K3CeAc2Se6 in C2/m | r2SCAN+rVV10 | atomic volume: 33.0 Å³/atom
rhombohedral RuEu₆O₁₂ in R3̄, no. 148 | r²SCAN | atomic volume: 14.1 Å³/atom
monoclinic Pu₄PCl₅ in C2/m, no. 12 | r2SCAN+rVV10 | atomic volume: 25.9 Å³/atom
orthorhombic InPb₂Tl₂Br₇ in Imm2, no. 44 | r2SCAN+rVV10 | atomic volume: 37.8 Å³/atom
CuMo3O10·H2O in Pnma | r²SCAN | atomic volume: 12.3 Å³/atom
triclinic NbAsF₁₀ in P1̄, no. 2 | r2SCAN+rVV10 | atomic volume: 13.8 Å³/atom
C14H14MoO6 in P-1 | r2SCAN+rVV10 | atomic volume: 9.7 Å³/atom
triclinic Al₂₃B₅₀ in P1̄, no. 2 | r²SCAN | atomic volume: 8.6 Å³/atom
cubic triiron aluminide (Fe₃Al) in Pm3̄n, no. 223 | r²SCAN | atomic volume: 12.3 Å³/atom
hexagonal InSrSi in P6₃/mmc, no. 194 | r²SCAN | atomic volume: 27.6 Å³/atom
Nd2Ni12As7 in P-6 | r²SCAN | atomic volume: 13.9 Å³/atom
tetragonal Al₃ZnCu₁₂ in P4/mmm, no. 123 | r²SCAN | atomic volume: 12.0 Å³/atom